formula, symmetry, system, theory, remark, result
2H-WSe2, P63/mmc, "N on Se's site next to N on Se's site, 2H polytype, at the measured lattice, charge 0, atom: N with 3 W at 2.00 to 2.02 Å, part of the defect", PBEsol ΔSCF on r2SCAN geometries, such values missed their lab check, core-level N 1s binding-energy shift (relative to N on Se's site at charge -1) 0.58 eV
"(2×1)-reconstructed Si(100) surface with one Si–NH₂ and one Si–H per dimer, all Si–NH₂ on the same side of the row", -, "Cl atom (bonded to Al; one of 3 alike) of intact adsorbed AlCl3, coverage 0.85 per nm²", PBEsol ΔSCF on r2SCAN+rVV10 geometries, "its lab check passed, but had no case like this", "core-level Cl 2p3/2 binding energy (from the vacuum level of the adsorbate-free surface, calibrated to one measured line) 203.37 eV"
wurtzite ZnO, P6₃mc, "vacancy–H complex (Va_Zn–Hᵢ), charge 0, spin 1/2, about C1 symmetry, nucleus: Zn with 4 O at 1.93 to 2.01 Å, 2.01 Å from the atom with the most spin", PBEsol on HSE06 geometries, the isotropic part lacks core polarization, isotropic ⁶⁷Zn hyperfine coupling a -12.1 MHz; axial ⁶⁷Zn hyperfine coupling b (A∥ = a + 2b) 2.38 MHz
an N dangling bond (backed by three Ga) near the interface of Al2SiO5 on GaN(0001), -, "1.1 Å into the GaN from interface 2, the N face, (000-1), of GaN against Al2SiO5, total charge +1, reaction: among the atoms of N-H + H on an anion, a step that breaks N-H, Al-O, O-H, O-Al, Al-O and Al-O and forms N-H, Al-O, O-Al, Al-O, O-Al and O-H", HISS, one path at one site in one model; an end point may not be fully relaxed; the path dips below its start; not checked against measurements, reaction energy (final less initial state) -2.06 eV
a-In–Ga–Zn–O with cation ratio In:Ga:Zn = 1:2:1, -, "In atom (with a share of the trapped electrons; neighbours O at 2.08, 2.17, 2.34 and 2.34 Å; nearest metal In at 2.73 Å; 3.35 Å from the defect) at an O vacancy holding one H (charge -1; as H on metal; the missing O was bonded to 1 Ga and 3 Zn; nearest metals Zn at 1.7 Å, Zn at 1.8 Å, Zn at 2.3 Å, Ga at 2.8 Å and In at 3.5 Å)", r2SCAN ΔSCF, "not checked against measurements; a learned potential made the glass; metals trap two of the electrons, and in HSE06 such forms are almost never as stable as charge +1; without the cell's charged background, about 0.2 eV higher per unit of positive charge", core-level In 3d binding-energy shift (relative to its element's mean in the defect-free film) -0.49 eV
(0001) surface of β-Si₃N₄ bearing 6.0 NH₂ and 6.0 NH per square nanometer, -, "band of the bend of NH bonded to two Si (the highest in wavenumber of 3 such; one mode per cell) at the reacting site after the step Mo(CO)6 → Mo(CO)5* + CO, 1.5 nm² cell", PBEsol, not checked against measurements; the product may have lower forms, "infrared intensity (per cell, field normal to the surface) 11 km/mol"
amorphous SiO₂ with 4.1 OH/nm², -, "tetrakis(dimethylamido)hafnium adsorbed on a full inhibitor layer of tris(dimethylamino)(methyl)silane (bound by SiMe(NMe2)3 + H* → SiC5H15N2* + C2H7N; 1.4 per nm²), 1.45 nm² cell", r2SCAN+rVV10, not checked against measurements; one patch of a glass that a learned potential made; the slab has a lower form, molecular adsorption energy (negative if bound) -0.95 eV
bare TiN(100), -, "reaction [C4H7O]* + HfCl4 → Cl* + [C4H7O]HfCl3* at a full inhibitor layer of butanal (bound by butanal → C4H7O* + ½ H2; 5.6 per nm²), 1.78 nm² cell, gas at 10 Pa", transition-state theory on r2SCAN+rVV10, "not checked against measurements; from a constrained structure, not a true saddle; with estimated vibrations", log10 of the prefactor of the reaction from the adsorbed state in s⁻¹ (250 °C) 11.6; log10 of the rate constant of the reaction from the adsorbed state in s⁻¹ (250 °C) 1.5
W on Pt's site in free-standing monolayer 1T-PtSe2, -, -, r2SCAN+rVV10, -, most stable charge with Fermi level in mid gap 0.00 e
reactant complex of the gas-phase reaction MoO2Br2 + Si(OH)(NH2)3 → MoO2(OSi(NH2)3)Br + HBr, -, singlet; second reactant: a molecular model of a silanol on nitride; surface modeled: silicon nitride, PW6B95-D3(BJ)//ωB97X-D3(BJ), not checked against measurements, enthalpy at 298 K relative to the separated reactants -85.4 kJ/mol
amorphous In-Zn-O with In:Zn = 1:1, -, O atom (of those within 4 Å) whose 1s level changes most at interstitial H (charge -1), LAK on r2SCAN geometries, such values missed their lab check; a learned potential made the glass; some sites may ionize in a larger cell; some sites include a lasting rearrangement of the glass; most sites probably have a lower form, size of the quadrupole coupling C_Q of ¹⁷O (mean over 16 sites) 3.02 MHz; size of the quadrupole coupling C_Q of ¹⁷O (lowest of 16 sites) 1.38 MHz; size of the quadrupole coupling C_Q of ¹⁷O (highest of 16 sites) 5.65 MHz; scatter (1σ) of the size of the quadrupole coupling C_Q of ¹⁷O (over 16 sites) 1.15 MHz; size of the quadrupole coupling C_Q of ¹⁷O (mean over the 3 sites where it's bonded to 2 In and 1 Zn) 4.93 MHz; size of the quadrupole coupling C_Q of ¹⁷O (mean over the 4 sites where it's bonded to 2 In and 2 Zn) 2.17 MHz
Ni₃Sb, Pmmn, "(100) top surface, current along [001], single crystal with fully diffuse surfaces, with the a axis shorter than b", r2SCAN + a Boltzmann size-effect model, not checked against measurements; its bulk resistivity comes from a calculation that missed its lab check, thin-film resistivity at 295 K (5 nm thick) 18.9 μΩ cm; thin-film resistivity at 295 K (10 nm thick) 15.3 μΩ cm; thin-film resistivity at 295 K (20 nm thick) 13.4 μΩ cm
gaseous CH2=CHCN⁻, -, "doublet, anion of: acrylonitrile", ωB97X-D3(BJ), more diffuse functions might bind the anion more; the ion is at best metastable, zero-point energy 1.259 eV; lowest harmonic wavenumber 158 cm-1; highest harmonic wavenumber 3245 cm-1
wurtzite GaN with Gd on 16.7% of the cation sites, -, "(0001) film at +3% biaxial strain, one quasi-random Ga40Gd8N48 cell", r2SCAN+rVV10, -, mean Bader charge of Ga 1.62 e; mean Bader charge of Gd 1.93 e; mean Bader charge of N -1.67 e
"Hf₀.₅Zr₀.₅O₂:Zn (Pca2₁, 6.25% cation-site substitution, 3.12% of O sites vacant for charge balance)", -, "stress-free, one quasi-random Hf15Zr15Zn2O62 cell, uniform polarization reversal with oxygen crossing the cation planes, through Pbcm", PBEsol, not checked against measurements, "switching barrier 157.5 meV per formula unit; energy of the reversed state relative to the start, with the dopants left in place 22.7 meV per formula unit; spontaneous polarization (half the charge switched along c) 69.1 μC/cm²"
"Hf₀.₅Zr₀.₅O₂:Gd (Pca2₁, 6.25% cation-site substitution, 1.56% of O sites vacant for charge balance)", -, "(001) film at -1% biaxial strain, one quasi-random Hf15Zr15Gd2O63 cell, single domain, axis 1 the long one and 3 along the polarization as counted from fluorite", r2SCAN+rVV10, -, clamped-ion piezoelectric constant e33 0.62 C/m²; internal-strain part of the piezoelectric constant e33 -1.89 C/m²; clamped-ion elastic constant C33 437 GPa